First-principles data

Q: What does LAK on r2SCAN geometries give for an O atom (bonded to 1 In, 1 Ga and 2 Zn; 2.70 Å from the defect) at interstitial H (charge -1; as a hydroxyl; nearest metals Zn at 2.1 Å, Zn at 2.3 Å, Ga at 2.3 Å, In at 2.7 Å and In at 3.0 Å) in non-crystalline In–Ga–Zn oxide with [In]:[Ga]:[Zn] = 2:1:1 (remark: such values missed their lab check; a learned potential made the glass; it may ionize in a larger cell; metals trap two of the electrons, and in HSE06 such forms are almost never as stable as charge +1; the sign means little, as η is near 1)?
A: The C_Q(¹⁷O) is 2.66 MHz.